{"compound": "vacant O site in amorphous InGaZnO4 (270 K/ps quench)", "system": "model 8 (168 atoms/cell), Fermi level at EC, reservoir ½O2", "method": "HSE06 (relaxed in HSE06)", "remark": "a learned potential made the glass; not checked against measurements; corrected for the glass's own relaxation", "formation plus migration energy for long-range diffusion, from the lowest-energy site, charge state +2 [eV]": 3.68}